{"compound": "Mg2ZrIr3", "space_group": "Cmmm", "method": "DFT-PBEsol", "shear modulus [GPa]": 86, "Young's modulus [GPa]": 222}
{"compound": "CrPt8", "space_group": "I4/mmm", "method": "DFT (r2SCAN)", "shear modulus [GPa]": 73, "Young's modulus [GPa]": 201}